Simulation summary

Task: estimate the r2SCAN+rVV10 result for Pd2RhTe6 (space group C2/m).
Answer: ΔH$_f$ -0.4 eV atom⁻¹

Q: What does r2SCAN+rVV10 give for AlHBr4 (space group C2/c)?
A: The ΔH$_f$ is -0.9 eV atom⁻¹.

Task: estimate the r2SCAN+rVV10 result for MgO$_2$F$_2$ (space group C2/m, #12).
Answer: ΔH$_f$ -2.3 eV atom⁻¹

Q: What does DFT-r2SCAN give for RuOF (space group P2$_1$/c, #14)?
A: The ΔH$_f$ is -1.4 eV atom⁻¹.

Task: estimate the DFT-r2SCAN result for Al$_6$Fe$_{10}$B (space group P-31m, #162).
Answer: ΔH$_f$ -0.1 eV atom⁻¹

Q: What does r2SCAN+rVV10 give for ScTl$_2$CsCl$_6$ (space group R-3, #148)?
A: The ΔH$_f$ is -2.0 eV atom⁻¹.

Q: What does DFT-r2SCAN give for Ni$_4$MgCa$_2$P$_3$ (space group P-4m2, #115)?
A: The ΔH$_f$ is -0.8 eV atom⁻¹.

Task: estimate the DFT-r2SCAN result for Zr2NiSb (space group P21/m).
Answer: ΔH$_f$ -0.7 eV atom⁻¹